DFT results

Compound; Symmetry; System; Functional; Remark; Result
La3Te2S; P-3m1; at 6 GPa; r2SCAN; -; cell volume per atom 28.8 A^3/atom
InSiTe3; P-31m; -2.4% uniaxial strain along [1-100], other dimensions held; MACE-MPA-0+D3(BJ) (machine-learned potential); without LO-TO splitting; highest optical phonon frequency at Γ 496 cm-1
Ca3NiAl3Si2 (calcium nickel aluminum silicide); P-62m; -; MACE-MPA-0 (machine-learned potential); -; bulk modulus K 70 GPa
MnCoNiIn intermetallic; F-43m; -; PET-OMat-S (machine-learned potential); -; "G_H 59.47 GPa; polycrystalline Young's modulus (Hill) 156.8 GPa; elastic stiffness coefficient c11 182.8 GPa; elastic stiffness coefficient c12 124.0 GPa; elastic stiffness coefficient c44 94.98 GPa; Poisson's ratio (Voigt–Reuss–Hill average) 0.318"
SrNi2Si2 (strontium nickel silicide); I4/mmm; -; r2SCAN; -; "mass per unit volume 5.180 g/cm^3; mean nearest-neighbour distance 2.478 Å; lattice parameter along the a axis 4.049 Å; length of lattice vector c 10.21 Å; average Ni-site bond length (4 nearest neighbors) 2.292 Å"
HfZr2Pt3Sn3 intermetallic; Amm2; -; r2SCAN; -; "mass per unit volume 12.12 g/cm^3; mean nearest-neighbour distance 2.730 Å; lattice parameter along the a axis 4.050 Å; unit-cell edge length b 12.29 Å; length of lattice vector c 7.164 Å; average Sn-site bond length (4 nearest neighbors) 2.713 Å"
LaAu5; P4/mmm; -; PBEsol; -; bulk modulus K 120 GPa
Sc2HfCu intermetallic; P4/mmm; +1% uniaxial strain along [001], other dimensions held; HSE06; -; "N(E) within ~0.2 eV of E_F 0.907 states/eV per atom; ⟨v_F⟩ 3.031 10⁵ m/s; energy relative to the unstrained structure 0.954 meV/atom; longitudinal stress in uniaxial tension (+) or compression (−) 1.361 GPa"
CaScAu2Ga2 intermetallic; P-3m1; -; BEEF-vdW; -; cell volume per atom 21.0 A^3/atom
KBeP (potassium beryllium phosphide); P63/mmc; -; PBEsol; -; electron band mass 0.42 m₀
RuPSe; P21/c; at 9 GPa; N12-SX; -; calculated electronic band gap 0.95 eV
BrI2Li2Na; I4/mmm; at 2 GPa; AM05; -; cell volume per atom 24.7 A^3/atom
InSb2ScTe6; R3m; on the lattice of ScBiSb2Te6; LDA; -; N(E) within ~0.2 eV of E_F 0.262 states/eV per atom
PGaO2S; P4mm; -; r²SCAN+rVV10; -; calculated minimum vertical band gap 1.729 eV
CdGaSbTe; R3m; +2.25% biaxial strain in the (0001) plane; HSE06; -; cell volume per atom 33.0 A^3/atom
ZrTiZn2Si4 (zirconium titanium zinc silicide); P4mm; -; r²SCAN+SOC; -; N(E) within ~0.2 eV of E_F 0.302 states/eV per atom
ZnMoN2 (zinc molybdenum nitride); P63mc; +2% biaxial strain in the (10-10) plane; HSE06; doubtful; calculated electronic band gap 0.38 eV
HfV2N (hafnium vanadium nitride); P4/nmm; -; LDA; doubtful: it includes the strain energy of another functional's geometry; E_f -1.06 eV per atom
NbRh2Cu intermetallic; P4/mmm; -; HSE06; -; cell volume per atom 13.9 A^3/atom
V5Al intermetallic; Cmmm; -; SevenNet-l3i5 (machine-learned potential); -; cell volume per atom 13.7 A^3/atom
InGaAlP3 (indium gallium aluminum phosphide); C2221; on the lattice of InGaAlAs3; r²SCAN+D4; -; calculated minimum vertical band gap 1.436 eV
NiRe2O8; P-3m1; +1% biaxial strain in the (0001) plane; HSE06; -; calculated electronic band gap 4.97 eV
ZrHf2SSe5; P3m1; -0.5% uniaxial strain along [11-20]; optB88-vdW; -; calculated electronic band gap 0.40 eV
K3AuSeS; R3c; -; r2SCAN; -; ε(0) 6.3